Computed values

| compound | system | theory | remark | initial-state energy, EIS, with the lone neutral site and H2O in the gas phase as the energy zero [eV] |
|---|---|---|---|---|
| vacant O site near the interface of orthorhombic-phase HfO2(100) on amorphous SiO2 | 5.0 Å into the amorphous SiO2 from interface 1, total charge 0, reaction: Si-Si + H2O → Si-OH + H-Si | HSE06 | one path at one site in one model; may include a change elsewhere in the stack; the start differs between HSE06 and r2SCAN; not checked against measurements | -0.22 |
| regular C-O bond near the SiO2/4H-SiC(1-100) interface | 0.4 Å into the amorphous SiO2 from interface 1, total charge 0, reaction: C-O + H2O → C-OH + H-O | r2SCAN+rVV10 | one path at one site in one model; may include a change elsewhere in the stack; the reactants have a lower arrangement; not checked against measurements | 0.14 |